Calculations on an O atom (neighbours Ga at 1.87 Å (which has 4 O), Ga at 1.87 Å (4 O), Ga at 2.07 Å (3 O); 3.14 Å from the defect) at an O vacancy (charge 0; the missing O was bonded to 3 Ga; nearest metals Ga at 1.4 Å, Ga at 1.5 Å, Ga at 2.8 Å, Ga at 3.4 Å and Ga at 3.6 Å) in amorphous gallium zinc oxide with an atomic Ga:Zn ratio of 2:1 with LAK ΔSCF on r²SCAN geometries (remark: not checked against measurements; a learned potential made the glass; includes a lasting rearrangement of the glass) yield an O 1s XPS binding energy shift vs. the mean over O atoms in the defect-free film of -0.04 eV.
With r2SCAN, we obtain for mode I cleavage on (10-10) in LiNbO3 in R3c (LiNbO3-type structure, a corrugated cut whose sides interlock by 0.24 Å, with O outermost on one side and Li and O on the other) an energy per unit area to pull the two half-crystals rigidly apart by 0.15 Å of 0.161 J m-2, an energy per unit area to pull the two half-crystals rigidly apart by 0.3 Å of 0.554 J m-2, an energy per unit area to pull the two half-crystals rigidly apart by 0.45 Å of 1.061 J m-2, an energy per unit area to pull the two half-crystals rigidly apart by 0.55 Å of 1.424 J m-2, an energy per unit area to pull the two half-crystals rigidly apart by 0.6 Å of 1.606 J m-2 and an energy per unit area to pull the two half-crystals rigidly apart by 0.8 Å of 2.309 J m-2.
Calculations on Cu on La's site in hexagonal La2O3 in P-3m1 (charge +1, spin 1/2, about C1 symmetry, nucleus: La with 7 O at 2.34 to 2.82 Å, 2.73 Å from the atom with the most spin) with DD-PBE0 on HSE06 geometries (remark: a lower, rearranged state exists; the isotropic part lacks core polarization) yield a ¹³⁹La isotropic hyperfine coupling constant of -11.4 MHz and an axial component T of the ¹³⁹La A-tensor (A∥ = a_iso + 2T) of -1.20 MHz.
With RPBE, we obtain for an isolated Au adatom at the B-type step (triangular microfacet) on Zn(0001) (remark: the same calculation in r2SCAN+rVV10 missed its lab check on barriers; the adatom is metastable, as it's lower once it enters or rearranges the surface) an energy barrier for adatom hops across the upper terrace of 0.073 eV, an Ed for hopping along the lower side of the step edge of 0.346 eV, an activation energy for hopping down over the step edge, starting at the upper edge of 0.053 eV, a ΔEES for the hopping mechanism, ETS(descent) − ETS(terrace) of -0.195 eV, an Eex for descent of the step (from the upper edge) of 0.071 eV and an Ehrlich–Schwöbel barrier via atomic exchange (saddle-point energy at the step minus that on the terrace) of -0.177 eV.
With r2SCAN, we obtain for B on C's site next to S on C's site in 4H-SiC in P63mc (in its lowest form at each charge) (remark: not checked against measurements) a relaxation volume for q = +1, EF at the VBM of 14.5 Å3, a charge-state +1 relaxation volume, Fermi level pinned to the conduction band edge of 14.9 Å3, a ∂E^f/∂ε_biax, (001) plane, tensile ε > 0, q = +1, EF = VBM of -420 meV/%, a rate of change of the formation energy with uniaxial-stress tensile strain along [100], q = +1, Fermi energy at the valence band edge, lowest value over orientations of -169 meV/% and a max ∂E_form/∂ε for [100] uniaxial stress, tension positive, maximum taken over orientations, charge state q = +1, εF = VBM of -168 meV/%.
With HSE06 on r²SCAN geometries, we obtain for a Zn atom (neighbours O at 1.92, 2.02 and 2.14 Å; H at 1.60 Å; nearest metal Zn at 2.99 Å; 1.6 Å from the defect) at an O vacancy holding one H (charge 0; as H on metal; the missing O was bonded to 1 Ga and 2 Zn; nearest metals Zn at 1.7 Å, Ga at 1.8 Å, Zn at 2.1 Å, Zn at 3.1 Å and Zn at 3.2 Å) in a-In–Ga–Zn–O with cation ratio In:Ga:Zn = 1:1:4 (remark: not checked against measurements; a learned potential made the glass; it may ionize in a larger cell; the isotropic part lacks core polarization; this form is never the stable one in HSE06) a ⁶⁷Zn Fermi contact coupling constant of 41.1 MHz, a principal ⁶⁷Zn HFCC (smallest in magnitude) of 37.3 MHz, a principal ⁶⁷Zn hyperfine coupling constant of intermediate magnitude of 38.7 MHz and a largest-magnitude ⁶⁷Zn A-tensor principal component of 47.3 MHz.
Calculations on an MFM capacitor at V = 0 (film: Pca21 Hf0.5Zr0.5O2 (001), both electrodes: TiN (111) with Ti termination) (8 cation planes thick, ordered alloy, at +1% biaxial strain, rock-salt TiN strained to fit the film, abrupt single-domain model, polarization counted from cubic fluorite) with r²SCAN+rVV10 (remark: not checked against measurements) yield a P⊥ (E = 0, mid-film structure, vs. cubic fluorite) of 48.9 μC/cm2, an electric displacement field at the center of the film of 48.6 μC/cm2, a mid-film ε⊥ (vs. bulk clamped to the film's in-plane lattice) of 0.0 % and a bulk ⟨Δz⟩ (mean out-of-plane polar cation–anion offset) of 0.28 Å.
With r²SCAN molecular dynamics, we obtain for the recoil ejection of Si from the surface of rearranged form of amorphous Si3N4 with NH2 and NH, then modified (added HF: 3.4 per nm²) (kick along the outward normal to the Si atom and not to its ligands, which has 3 Si-N and 1 Si-F bonds to the surface or its ligands and lies 2.02 Å below the highest atom, 1.16 nm² cell at 0 K, one trajectory after a recoil of 19.0 eV, the departing fragment being the kicked atoms with any ligands that hung on them, less any that have broken away) (remark: a learned potential made the glass) an upward displacement of the departing fragment at t = 11.15 fs of 0.53 Å, an upward displacement of the departing fragment at t = 23.89 fs of 1.03 Å, an upward displacement of the departing fragment at t = 38 fs of 1.52 Å, an upward displacement of the departing fragment at t = 54.08 fs of 2.01 Å, an upward displacement of the departing fragment at t = 72.73 fs of 2.52 Å and an upward displacement of the departing fragment at t = 91.89 fs of 3.02 Å.